Simulation summary

Task: estimate the PBE0-D3(BJ)//ωB97X-D3(BJ) result for the gas-phase dissociation SiCl(NCO) → Si(NCO) + Cl (remark: not checked against measurements).
Answer: bond dissociation energy (BDE) at 0 K 4.38 eV

Task: estimate the LC-ωPBE-D3(BJ)/SMD//B3LYP-D4 with no outer waters and a literature proton hydration energy result for the loss of H⁺ from the neutral complex [Zr(O$_{2}$)(OH)$_{2}$(H$_{2}$O)$_{2}$] to give [Zr(O$_{2}$)(OH)$_{3}$(H$_{2}$O)]⁻ in water (ligand, in any protonation state: peroxide) (remark: the same calculation in ωB97M-V/SMD missed its lab check; the method's mean absolute error on like measurements is 4.1 log units).
Answer: pKa value at 25 °C 8.7

Task: estimate the LAK on r2SCAN geometries result for the O atom (of those within 4 Å) whose 1s level changes most at an O vacancy holding one H (charge -1; with two electrons trapped on metals) in amorphous oxide with a metal composition of In:Ga:Zn = 5:1:3 (remark: such values missed their lab check; a learned potential made the glass; most sites may ionize in a larger cell; most sites are probably less stable than at charge +1).
Answer: site-averaged magnitude of C_Q for ¹⁷O (6 sites) 3.26 MHz, smallest absolute ¹⁷O quadrupole coupling constant C_Q among 6 sites 2.05 MHz, maximum magnitude of the ¹⁷O quadrupolar coupling constant C_Q over 6 sites 4.76 MHz and site-to-site variation in the absolute ¹⁷O quadrupole coupling constant C_Q (1σ, 6 sites) 1.16 MHz

Q: What does a mean-field microkinetic model on optB88-vdW//rev-vdW-DF2 (worse than guessing on published processes) give for three-step thermal ALD of rhodium on the Rh(111) surface with a Rh(hfacac)(CO)$_{2}$–HI–H$_{2}$ pulse sequence (doses: 10 Pa for 2 s then 100 Pa for 10 s then 100 Pa for 10 s, with 5 s purges, hfac: hexafluoroacetylacetonate) (remark: this model missed its lab check; the model has no sink for the precursor's carbon, so any that stays limits growth; no sign that the precursor is stable)?
A: The ALD process window, max. temperature (50–400 °C scanned) is 400 °C.

Q: What does RPBE on r2SCAN geometries give for Na on the Ti site (Na$_{Ti}$) in pentatitanium trisilicide (space group No. 193) (most favorable crystallographically distinct site, rich conditions limited only by the pure elements or spontaneous vacancies, no other intermetallics or compounds included) (remark: not checked against measurements)?
A: The dissolution energy of Na from bulk Na (Ti-rich) is 2.85 eV and the dissolution energy of Na from bulk Na (Si-rich) is 1.65 eV.

Task: estimate the scalar-relativistic PBE0 result for the Li–Ba pair (neutral atoms, isolated) (head-on approach along the lowest potential curve found, at the stated c.m. energy) (remark: not checked against measurements).
Answer: minimum interatomic separation R$_{min}$ in a collision at 1 eV 2.314 Å, minimum interatomic separation R$_{min}$ in a collision at 3 eV 1.839 Å, minimum interatomic separation R$_{min}$ in a collision at 10 eV 1.456 Å, minimum interatomic separation R$_{min}$ in a collision at 30 eV 1.133 Å, minimum interatomic separation R$_{min}$ in a collision at 100 eV 0.797 Å and minimum interatomic separation R$_{min}$ in a collision at 300 eV 0.558 Å

Q: What does rev-vdW-DF2 give for Ti(CH3NCH2)(N(CH3)2) adsorbed on N/Ti-terminated TiN(100)?
A: The q$_{ads}$ (Bader) is -0.17 e, the Δφ on adsorption at 1.07 nm² per adsorbate is -0.12 eV and the highest harmonic vibrational frequency of the adsorbate is 2998 cm-1.

Task: estimate the DFT (PBEsol) result for wurtzite GaN in which Be replaces 12.5% of the cations and 4.17% of the N sites are left vacant for charge compensation (zero external stress, random alloy modelled by one Ga$_{42}$Be$_{6}$N$_{46}$ SQS, no domain walls) (remark: not checked against measurements).
Answer: stiffness tensor element c$_{11}$ 314 GPa, stiffness tensor element c$_{12}$ 119 GPa, stiffness tensor element c$_{13}$ 88 GPa, stiffness tensor element c$_{33}$ 350 GPa and stiffness tensor element c$_{44}$ 82 GPa

Q: What does hybrid DFT (HSE06) give for PtLi$_{2}$ (space group No. 191) (remark: not checked against measurements; the lattice has imaginary phonons at 295 K in one or more functionals)?
A: The ρλ along the a axis at constant λ is 25.6 ×10⁻¹⁶ Ω m², the product of bulk resistivity and electron mean free path for current along c, with constant mean free path is 6.80 ×10⁻¹⁶ Ω m² and the ρλ averaged over directions at constant λ is 13.3 ×10⁻¹⁶ Ω m².

Task: estimate the r2SCAN on r2SCAN+rVV10 geometries result for the adsorbed product of the step O-H* + VO(OiPr)3 → O-VO(OiPr)2* + iPrOH on hydroxylated α-cristobalite SiO$_{2}$(101) (single silanols, 4.9 OH/nm²) (surface coverage 0.61 nm⁻²) (remark: the product may have lower forms).
Answer: change in vacuum level on adsorption (after minus before) -0.56 eV

Task: estimate the HISS result for interstitial F in amorphous In-Ga-Zn-O with an In:Ga:Zn atomic ratio of 2:3:1 (fluoride site at q = -1, bond lengths F–Zn 2.14 Å, F–In 2.20 and 2.29 Å, Fermi level at the CBM, relative to ½F$_{2}$) (remark: a learned potential made the glass; not checked against measurements; one site in one model).
Answer: E$_{form}$, charge state -1 -4.21 eV

Q: What does HSE06 on r2SCAN geometries give for an O atom (bonded to 1 In, 1 Ga and 1 Zn; 2.64 Å from the defect) at an O vacancy (charge +2; the missing O was bonded to 2 In, 1 Ga and 1 Zn; nearest metals Ga at 2.0 Å, Zn at 2.0 Å, In at 2.2 Å, In at 2.7 Å and In at 2.8 Å) in low-density amorphous InGaZnO$_{4}$ (5.53 g/cm³) (remark: such values missed their lab check; a learned potential made the glass)?
A: The ¹⁷O C_Q is 5.97 MHz.

Q: What does DFT-LDA give for rutile TiO$_{2}$ with 2 Al_Ti and 1 V_O per 8-f.u. cell (film orientation: (100), biaxial strain: +2%, configuration: lowest-energy found, space group: P1, axes: ideal rutile, single domain, T: 0 K, strain fixed) (remark: the same calculation in r2SCAN+rVV10 missed its lab check; undoped rutile TiO2 comes out much too soft)?
A: The average static permittivity ⟨ε$_{s}$⟩ is 50.1, the static dielectric constant perpendicular to the film is 29.2, the a-axis static dielectric constant is 29.3, the static relative permittivity along the b axis is 32.2 and the static permittivity ε$_{c}$ is 88.9.

Task: estimate the PBEsol on rescaled r2SCAN geometries result for an unsupported 1.11-nm-thick nanosheet with (100) faces, made of tungsten (space group No. 229) (7-atomic-layer-thick film) (remark: not checked against measurements; the relaxation wasn't fully converged).
Answer: E − E$_{bulk}$ per atom at 0 K 0.773 eV atom⁻¹ and (E − E$_{bulk}$)/A at 0 K (A the nominal surface area) 4.35 J/m²

Task: estimate the harmonic transition-state theory on optB88-vdW//rev-vdW-DF2 result for cleavage of hydrogen from surface-bound CHCC, with CCC and H both staying adsorbed, on Al$_{3}$Ta(110) terminated by aluminum (remark: the same calculation in rev-vdW-DF2 missed its lab check on barriers).
Answer: log10(k$_{f}$/s⁻¹) at 200 °C -3.5, log10(k$_{f}$/s⁻¹) at 300 °C -0.5, log10(k$_{f}$/s⁻¹) at 400 °C 1.6 and log10 of the backward rate constant in site⁻¹ s⁻¹ at 300 °C and unit coverages 1.7

Task: estimate the rev-vdW-DF2//r2SCAN+rVV10 result for the removal of one surface atom as Ir(g) on Ir(111) slab, initially bare, with S surface coverage of 3.9 atoms per square nanometre (0.76 nm² supercell) (remark: not checked against measurements; an upper bound).
Answer: lowest-energy removal cost among the sites examined, any ligands taken off the surface 9.40 eV

Task: estimate the DFT (r2SCAN) result for the H interstitial (H$_{i}$) in B4 zinc oxide (charge +1, C3v symmetry, atom: the defect's H, with 1 O as neighbours).
Answer: on-site force constant along the stiffest axis (all other atoms fixed) 47.8 eV/Å², on-site IFC (intermediate axis, other atoms fixed) 1.25 eV/Å², on-site force constant along the softest direction (all other atoms fixed) 1.22 eV/Å² and ΔZPE (H − D, harmonic approximation) 83 meV

Q: What does PBE0-D3(BJ) on r2SCAN+rVV10 geometries give for the reaction Si-O + HF → Si-F + H-O of one molecule with one Si-O bond in PSG with a 1:8 P:Si atomic ratio (modeled as Si$_{32}$P$_{4}$O$_{74}$) (local geometry of one site selected for a low transition state: Si–O 1.62 Å, Si–O–Si 132°, 4 O nearest neighbours at the attacked Si, 2 Si at the leaving O) (remark: the same calculation in r2SCAN+rVV10 missed its lab check on reaction energies; the glass is a bond-switching model)?
A: The ΔE$_{r}$ with respect to the isolated gas molecule and the empty glass host (exothermic if < 0) is -0.45 eV.

Task: estimate the RPBE on rescaled r2SCAN geometries result for an unsupported 1.81-nm-thick nanosheet with (110) faces, made of molybdenum disilicide (space group No. 139) (8-atomic-layer-thick film) (remark: not checked against measurements).
Answer: E − E$_{bulk}$ per atom at 0 K 0.190 eV atom⁻¹ and (E − E$_{bulk}$)/A at 0 K (A the nominal surface area) 2.02 J/m²

Q: What does PBEsol on r2SCAN geometries give for Si substituting for Sb at the (111) coherent twin boundary in gallium antimonide (space group No. 216) (ortho-twin, in the -1 charge state) (remark: not checked against measurements)?
A: The dopant segregation energy at the site closest to the fault plane, taken from the side of the polar fault with the lower dopant energy, negative values meaning segregation is favored is 0.039 eV and the dopant segregation energy at the most favorable site near the fault, taken from the side of the polar fault with the lower dopant energy, negative values meaning segregation is favored is -0.001 eV.

Task: estimate the r2SCAN+rVV10//rev-vdW-DF2 result for cleavage of iodine from surface-bound WI$_{2}$, with WI and I both staying adsorbed, on tetragonal WSi$_{2}$(112) terminated by silicon (remark: the same calculation in rev-vdW-DF2 missed its lab check).
Answer: forward activation barrier from the adsorbed reactant 0.38 eV

Task: estimate the RPBE//rev-vdW-DF2 result for the reaction Ru(Me-amd)2(CO)2* + O* → Ru(Me-amd)2(CO)* + CO2* on Ru(0001) (Me-amd: N,N'-dimethylacetamidinate) (remark: only an estimate, as no saddle converged).
Answer: E$_{TS}$ − E$_{IS}$, with the reactants adsorbed separately as the initial state 1.09 eV

Task: estimate the DFT (r2SCAN) result for an In atom (bonded to 7 O; to 6 O without the defect; 3.66 Å from the defect) at an O vacancy (charge 0; the missing O was bonded to 4 In; nearest metals In at 1.6 Å, In at 1.8 Å, In at 2.4 Å, In at 2.5 Å and In at 3.7 Å) in non-crystalline In$_{2}$O$_{3}$ (remark: not checked against measurements; a learned potential made the glass; with the core hole its sign may differ).
Answer: In 1s BE shift (initial state only) vs. mean In BE of the defect-free film 0.25 eV and initial-state chemical shift of the In 1s XPS binding energy from the same atom's defect-free value -0.02 eV

Q: What does DFT (r2SCAN) give for Cr on the Al site (Cr$_{Al}$) in alpha-alumina (net spin moment: 3 μB for charge 0, 4 μB for charge -1) (remark: such barriers missed their lab check, and real ones can be far lower)?
A: The non-radiative electron-capture barrier by Marcus theory, starting from charge state 0 is 0.00 eV.